DFT results

HfO$_{2}$ (polar orthorhombic Pca2₁) doped with Gd on 6.25% of the cation sublattice and charge-balanced by vacancies on 1.56% of O sites, film constrained in plane to the (111) net of the polar phase, biaxially strained by +3%, own lowest-energy orientation, alloy modeled by one Hf$_{30}$Gd$_{2}$O$_{63}$ SQS
functional: r²SCAN+rVV10
cell volume normalised by the number of cation sites: 34.69 Å³
mean in-plane stress (tensile positive): 8.4 GPa

bare Ru(0001), band of the symmetric Ru-C stretch of CH bonded to two C and Ru (mixed with the skeletal bend at CH bonded to two C and Ru; one mode per cell) at the reacting site before the step C5H5* → C5H4* + H* (earlier: Cp is adsorbed alone), 1.0 nm² cell
functional: DFT-PBEsol
remark: not checked against measurements
infrared intensity per cell for polarization perpendicular to the surface: 0.2 km/mol

Ru(C$_{6}$H$_{6}$)···SiHCl$_{3}$ precursor complex on the gas-phase oxidative-addition pathway to RuH(SiCl$_{3}$)(C$_{6}$H$_{6}$), triplet state
functional: ωB97X-V
interatomic distance R(Si-H) for the bond cleaved during the reaction: 1.47 Å
bond order (Mayer) of the Si–H bond broken on going from reactants to products: 0.94
d(Ru–Si) for the bond formed by the reaction: 5.38 Å
Ru-Si MBO (bond formed on reaction): 0.00
d(Ru–H) for the bond formed by the reaction: 4.33 Å
Ru-H MBO (bond formed on reaction): 0.00

ordered In$_{0.75}$Al$_{0.25}$As (P$\bar{4}$3m), substitutional I impurity at the As site, ordered phase of the alloy
functional: r²SCAN+rVV10 with HSE06 band edges + a hydrogenic model with r²SCAN's band mass
remark: spin-orbit coupling matters here, and is left out
(+2/+1) double donor level above the valence band: 1.01 eV
(+2/+1) double donor level below the conduction band: 0.02 eV
(+1/0) donor level above the valence band: 1.03 eV
(+1/0) donor level below the conduction band: 0.00 eV

a-HfO$_{2}$ and a-SiO$_{2}$ between two TiN(001) electrodes (+1.7 O/nm²), Hf atom (bonded to 1 H at 1.86 Å and 6 O at 2.06 to 2.56 Å; bonded to the added H; 4.8 Å into the amorphous HfO2 from the electrode's outer plane) at interstitial H (4.0 Å into the amorphous HfO2 from the electrode's outer plane) in a stack
functional: DFT-r2SCAN
remark: one small model of the interface; the stack has a lower, rebuilt form; includes a wider rearrangement of the stack
Hf Bader charge (ground state): 2.64 e

cyclo[CH(CH2CH3)CH2CH2CH2CH2] adsorbed on Al-terminated NiAl(100)
functional: rev-vdW-DF2
ZPE change on adsorption: -0.04 eV
q$_{Bader}$(ads): -0.15 e
change in work function due to adsorption of one adsorbate per 1.0 nm²: -0.44 eV
harmonic ν$_{max}$ of the adsorbate: 3005 1/cm

a shorted capacitor of tetragonal (P4mm) PbTiO3 (001) between Pt(001) electrodes, 17 cation planes thick, ending in PbO, fcc Pt strained to fit the film, abrupt single-domain model, with Ba in place of all the outermost cations at its top interface
functional: LDA on r²SCAN+rVV10 geometries
remark: not checked against measurements
energy per unit area for upward polarization relative to downward: -0.19 J m-2

amorphous In-Zn oxide (In:Zn = 2:1), In atom (bonded to 6 O at 2.09 to 2.36 Å), defect-free, quenched sample 8
functional: HSE06 on r²SCAN geometries
remark: such values missed their lab check, which had only other elements; a learned potential made the glass
¹¹⁵In quadrupolar coupling constant C_Q: -133 MHz